Simulation summary

At the PBEsol level, a single W adatom on one layer of pseudomorphic W on Ru(0001) (remark: the same calculation in r2SCAN+rVV10 missed its lab check on metal adatoms; the added element's arrangement is assumed) shows an adsorption energy from the free atom (negative if bound) of -7.682 eV. At the CCSD(T)//ωB97X-D3(BJ) level, the gas-phase ion-pair dissociation e⁻ + HfH3 → HfH2⁺ + H⁻ + e⁻ (remark: not checked against measurements) shows a thermochemical threshold energy at 0 K of 9.48 eV. According to CCSD(T)//ωB97X-D3(BJ), the gas-phase dissociative ionization e⁻ + NClBr → NCl⁺ + Br + 2 e⁻ (remark: not checked against measurements) has a thermochemical threshold energy at 0 K of 12.17 eV. According to ωB97M-V//ωB97X-D3(BJ), gaseous VO(OH)⁻ (quartet, anion of: hydroxooxovanadium) (remark: the doublet is spin-contaminated, so the true gap may differ much) has an electronic energy of the doublet relative to the quartet of 0.33 eV. According to PBEsol ΔSCF on r2SCAN geometries, an O monovacancy in wurtzite BeO (charge 0, atom: O with 4 Be at 1.64 to 1.66 Å, 2.7 Å from the defect) (remark: such values missed their lab check) has a core-level O 1s binding-energy shift (relative to the perfect crystal) of -0.07 eV. According to r2SCAN ΔSCF, Si on P's site in zinc-blende InP (F-43m) (charge -1, atom: In with 1 Si at 2.53 Å and 3 P at 2.58 Å, 2.5 Å from the defect) (remark: such values missed their lab check, which had only other elements; one k-point can split like atoms by about 0.3 eV) has a core-level In 3d binding-energy shift (relative to the perfect crystal) of -0.61 eV, an initial-state part of the In 3d shift (relative to the perfect crystal) of -0.55 eV and a final-state (screening) part of the In 3d shift (relative to the perfect crystal) of -0.06 eV. According to r2SCAN, wurtzite GaN with Mg on 25% of the cation sites and Mo on 8.33% of the cation sites (stress-free, one quasi-random Ga32Mg12Mo4N48 cell, single domain) (remark: not checked against measurements; the gap is narrow, which makes responses unsure) has an elastic constant C11 of 269 GPa, an elastic constant C12 of 109 GPa, an elastic constant C13 of 90 GPa, an elastic constant C33 of 272 GPa and an elastic constant C44 of 74 GPa. According to HSE06 on r2SCAN geometries, an O atom (bonded to 1 In and 3 Zn; 2.76 Å from the defect) at interstitial H (charge -1; as H on metal; nearest metals Zn at 1.7 Å, Zn at 1.7 Å, In at 2.8 Å, Ga at 3.0 Å and Zn at 3.4 Å) in amorphous mixed oxide of indium, gallium and zinc in the atomic proportions 1:1:4 (remark: such values missed their lab check; a learned potential made the glass; usually not the lowest form at this charge) has a quadrupole coupling C_Q of ¹⁷O of 2.11 MHz. According to PBEsol, perovskite CaTiO3 ((110) film clamped to the lattice of SrRuO3, space group Pna21, pseudocubic axes a ≤ b, single domain at 0 K and fixed strain) (remark: the same calculation in r2SCAN+rVV10 missed its lab check; the cell is polar, so this may be a frozen ferroelectric's response; r2SCAN+rVV10 overestimates undoped CaTiO3's permittivity) has a permittivity between fields of ±1 MV/cm (normal to the film) of 177, a polarization induced by 1 MV/cm (normal to the film) of 15.60 μC/cm² and an energy density stored at 1 MV/cm (normal to the film) of 7.25 J/cm³. According to HSE06 ΔSCF on r2SCAN+rVV10 geometries, a C atom (in C16H42N4Zr; bonded to 2 H, N and C; one of 8 alike) of reacted Zr(NEt2)4 (turned into C16H42N4Zr (with H2 from the slab, on O)) on silanol-terminated SiO2 (α-cristobalite, (101) face) with 4.9 single ≡Si–OH sites per nm² (coverage 0.61 per nm²) (remark: not checked against measurements; other products may be lower) has a core-level C 1s binding-energy shift (relative to C bonded to 2 H, N and C in gaseous Zr(NEt2)4) of 0.81 eV. At the one-shot HSE06 on r2SCAN+rVV10 orbitals and geometries level, a free-standing β-Ga2O3 (010) slab (C2/m phase) with 9 cation layers (indexed on a 12.2 × 3.0 × 5.8 Å cell, bare) (remark: not checked against measurements; the k-mesh can miss a band edge) shows an electron affinity (from the bulk band edge, mean of both faces) of 4.42 eV. At the PBEsol on HSE06 geometries level, interstitial Au in monoclinic HfO2 (P21/c) (charge 0, spin 1/2, about C1 symmetry, nucleus: Hf with 7 O at 2.03 to 2.29 Å, 4.39 Å from the atom with the most spin) (remark: hardly checked against measurements for such a metal; this charge is never the stable one; the isotropic part lacks core polarization) shows an isotropic ¹⁷⁷Hf hyperfine coupling a of 30.4 MHz and an axial ¹⁷⁷Hf hyperfine coupling b (A∥ = a + 2b) of 1.63 MHz.